Calculated properties

[r2SCAN+rVV10] film of Al(111) [Fm-3m] on K2S(111) [Fm-3m] (remark: this method failed a lab check: work of separation): work of separation = 0.261 J/m²
[DFT (r2SCAN)] Ru3Pt on amorphous HfSiO4 (remark: a learned potential made the glass; this method failed a lab check: effective work function on HfO₂): effective work function = 4.82 eV
[DFT (r2SCAN)] LiHf3Re2 [P4/mmm]: bulk modulus = 91 GPa
[DFT (r2SCAN)] BaHf/a-HfSiO4 gate stack (remark: a learned potential made the glass): work function of the parted electrode = 2.32 eV